Simulation summary

Task: estimate the r2SCAN meta-GGA result for the substitutional-interstitial Ti-N pair (Ti on the Mo site) in molybdenum (Mo) [Im-3m, No. 229] (3.52 Å pair in a 108-site cell, 2 host atoms common to both first shells, N–Mo coordination number 6).
Answer: change in total relaxation volume on association of the two defects 0.1 Å3, largest shift in position of any host atom 0.36 Å, Bader charge on Ti 1.21 e, closest Ti-Mo contact 2.74 Å, Ti off-site displacement 0.02 Å and Bader charge on N -1.51 e

Q: What does r2SCAN+rVV10 give for Y-doped monoclinic HfO2 (P21/c) with Y on 6.25% of cation sites and charge-compensating vacancies on 1.56% of O sites (Hf30Y2O63 SQS supercell, one configuration, matched to the polar phase's (111) plane at +3% biaxial strain, own lowest-energy orientation)?
A: The volume per cation site is 33.97 Å3 and the (σxx + σyy)/2 with z along the plane normal, tensile positive is 0.4 GPa.

Task: estimate the ωB97M-V//ωB97X-D3(BJ) result for the gas-phase dissociation As(tBu)Cl2 → As(tBu)Cl + Cl (remark: not checked against measurements).
Answer: BDE at 0 K 3.36 eV

Q: What does detailed balance with unit sticking on r2SCAN+rVV10//rev-vdW-DF2 give for the BH2N(CH3)2/W(110) adsorption system (remark: the same calculation in rev-vdW-DF2 missed its lab check on binding energies)?
A: The log₁₀ of the desorption rate coefficient in s⁻¹ at 200 °C is -14.9, the log₁₀ of the desorption rate coefficient in s⁻¹ at 300 °C is -9.1 and the log₁₀ of the desorption rate coefficient in s⁻¹ at 400 °C is -5.1.

Task: estimate the r2SCAN meta-GGA result for an interstitial carbon atom in dititanium nitride (Ti2N) [P42/mnm, No. 136] (alternative low-energy site, C coordinated by 6 Ti, 1.78 Å from the nearest ideal Ti position).
Answer: closest C-Ti contact 1.98 Å

Q: What does HSE06 ΔSCF on r2SCAN geometries give for a zinc-site vacancy in IGZO (InGaZnO4) [P2/m, No. 10] (Ga and Zn ordered in rows, charge -2, atom: O with 2 Ga at 1.83 to 1.96 Å and 1 Zn at 1.91 Å, 2.1 Å from the defect) (remark: such values missed their lab check)?
A: The oxygen 1s core-electron binding energy minus its value at the same site in the defect-free lattice is -1.37 eV and the O 1s binding energy minus its site-averaged value in the defect-free lattice is -1.30 eV.

Task: estimate the scalar-relativistic CCSD(T) result for a neutral Ga atom interacting with a neutral Kr atom in vacuum (lowest state found, E(AB) − E(A) − E(B)) (remark: not checked against measurements).
Answer: energy relative to the separated atoms at R = 0.8 Å 329.8 eV, energy relative to the separated atoms at R = 0.9 Å 201.7 eV, energy relative to the separated atoms at R = 1 Å 129.6 eV, energy relative to the separated atoms at R = 1.1 Å 86.20 eV, energy relative to the separated atoms at R = 1.2 Å 58.43 eV and energy relative to the separated atoms at R = 1.3 Å 40.00 eV

Q: What does rev-vdW-DF2 give for the band of the antisymmetric P-H stretch of PH2 bonded to Si (one mode per cell) at the reacting site after the step PH3(g) → PH2* + H* (at an adatom and the nearest rest atom (bare Si and bare Si)) on clean Si(111)-2×2 with adatoms (cell area 1.5 nm²) (remark: not checked against measurements; the product may have lower forms)?
A: The infrared intensity I⊥ (per cell, field perpendicular to the surface plane) is 0.0 km/mol.

Q: What does TASK on r2SCAN+rVV10 geometries give for a short-circuited Mo(110)/Hf0.5Zr0.5O2(001)/Mo(110) capacitor with a polar Pca2_1 film (8 cation planes thick, ordered alloy, bcc Mo strained to fit the film, single domain, polarization counted from cubic fluorite, with Si in place of all the outermost cations at its top interface) (remark: not checked against measurements; an interface reacted)?
A: The shift in the average of the top and bottom electron barriers on switching the polarization from down to up is -0.32 eV.

Q: What does HSE06 on r2SCAN geometries give for a Ga atom (neighbours O at 1.84, 1.85 and 1.85 Å; nearest metal Zn at 3.01 Å; 1.9 Å from the defect) with the most spin in its sphere at an O vacancy (charge +1; the missing O was bonded to 1 In, 1 Ga and 2 Zn; nearest metals Ga at 1.9 Å, Zn at 2.2 Å, Zn at 2.2 Å, In at 2.9 Å and Ga at 3.2 Å) in amorphous In-Ga-Zn oxide (In:Ga:Zn = 4:2:3) (remark: a learned potential made the glass; this form is never the stable one in HSE06)?
A: The local s spin magnetization inside the PAW sphere is 0.069 electrons, the p contribution to the atom's net spin in its projector augmented-wave (PAW) sphere is 0.094 electrons and the atomic d spin population ρd within the PAW radius is 0.010 electrons.

Q: What does DD-PBE0 + transition-state theory with r2SCAN prefactors give for H interstitial in amorphous In-Ga-Zn-O (In:Ga:Zn = 3:1:2) (number of atoms: 168, sample index: 5) (remark: a learned potential made the glass; the activation energy is too high, to judge by measurements; the highest saddle's energy is only estimated)?
A: The common logarithm of the defect's diffusion coefficient in cm² s⁻¹, charge state +1, 100 °C is -16.9, the common logarithm of the defect's diffusion coefficient in cm² s⁻¹, charge state +1, 200 °C is -13.6, the common logarithm of the defect's diffusion coefficient in cm² s⁻¹, charge state +1, 300 °C is -11.5 and the common logarithm of the defect's diffusion coefficient in cm² s⁻¹, charge state +1, 400 °C is -10.0.

Q: What does optB88-vdW//rev-vdW-DF2 give for MoI* on Si-terminated t-MoSi2(112) (remark: the same calculation in rev-vdW-DF2 missed its lab check)?
A: The E_f [reference phases: Mo(s), HI(g), H2(g)] is -1.67 eV.